Simulation summary

Zn4Ge4SiAs7 in P1, middle pair | HSE06 | theoretical max. energy gap near E_F: 0.930 eV | theoretical ε(lowest unoccupied) − ε(highest occupied): 0.000 eV
ZnCd5Se3Te2S in Pm | PBEsol | V/N: 28.5 Å3/atom
BaIr2Sn2 in P4/nmm, (100) surface, 9.1 Å film | PBEsol | surface energy per unit area: 0.96 J m-2
Sr4SiGe3F4 in Pm | LDA | directional harmonic mean hole mass ⟨1/m_h*⟩⁻¹: 0.959 m_0
Sn5Ge3O8 in Pmm2, lead-on-tin substitution (site 4 of 5), 1 of 10 replaced | r2SCAN+rVV10 | substitution energy E_sub: 0.26 eV
Mg2Y3Sc, thin (101)-oriented layer, t_film ≈ 14 Å, surface ∥ parent {301}_tet, In replacing the outermost Mg | r2SCAN | work function Φ: 3.55 eV
Ti4GaC2As in P-6m2, (11-20) surface plane, slab thickness = 6.2 Å | PBEsol | density of electronic states g(E) within roughly 0.2 eV on either side of the Fermi level: 0.618 states/eV per atom
Mg2Rh in I4/mmm, (110) surface plane, slab thickness = 11.2 Å | r2SCAN | surface energy per unit area: 1.47 J m-2